Simulation summary

compound & symmetry & system & theory & remark & result \\
\hline
HfGe2 & Cmcm & -3% biaxial strain in the (010) plane & MACE-MPA-0 (machine-learned potential) & without LO-TO splitting & highest-frequency Γ mode without LO–TO splitting 255 cm⁻¹ \\
tetragonal Ge1 Si3 & P-4m2, tetragonal & - & HSE06 & - & calculated band gap 1.09 eV \\